When CsBiF$_{4}$ in #36 is calculated with rev-vdW-DF2, the formation energy is -2.7 eV/atom.
We ran PBEsol on B2 PdIn and found that its magnetic moment is 0.0 μB/atom.
When Cs$_{3}$H(SH)$_{2}$ in #5 is calculated with r²SCAN+rVV10, the magnetic moment is 0.0 μB/atom.
When ThBe2H2 in P-3m1 is calculated with r2SCAN, the energy above competing phases is 59 meV/atom and the states at Fermi level is 0.09 per eV per atom.
We ran PBE on Li$_{2}$NiP in #194 and found that its density is 3.32 g/cm³, its energy above competing phases is 8 meV/atom, its cohesive energy is 3.48 eV/atom and its states at Fermi level is 0.52 per eV per atom.
When La2CdO2Se2 in P42/nmc is calculated with r2SCAN, the formation energy is -2.7 eV/atom.
We ran r2SCAN on KTaW2O9 in Cm and found that its density is 6.50 g/cm³, its energy above competing phases is -2 meV/atom and its cohesive energy is 6.44 eV/atom.
We ran r²SCAN+rVV10 on RbAlCl$_{4}$ in #88 and found that its volume is 29 Å³/atom.
We ran the Bethe-Salpeter equation (on r²SCAN's bands) on GeSiAs2O7 in P1 (gap: G0W0) and found that its binding energy of the lowest singlet exciton by the Bethe-Salpeter equation is 1.305 eV, its height of the first bright exciton above the lowest singlet is 0.000 meV, its separation of the lowest singlet from the first that isn't dark is 0.000 meV, its total oscillator strength of the first bright exciton is 2.17 per nm³, its best-polarised oscillator strength of the first bright exciton is 6.5 per nm³ and its height of the lowest singlet exciton above the lowest triplet is 1072.0 meV.
We ran r2SCAN on Mn$_{2}$PdAu in #139 and found that its largest atomic moment is 4.15 μB, its magnetisation is 0.00 T, its size of the spin polarisation at Fermi level is 0.0 % and its lead of parallel spins over the best other order is -105.6 meV per magnetic atom.
We ran r²SCAN+rVV10 on La$_{2}$C$_{2}$Cl in #15 and found that its magnetic moment is 0.0 μB/atom.
We ran r2SCAN on Rh$_{2}$BeH$_{2}$ in #123 and found that its density is 8.71 g/cm³, its energy above competing phases is 32 meV/atom, its cohesive energy is 4.09 eV/atom and its states at Fermi level is 0.29 per eV per atom.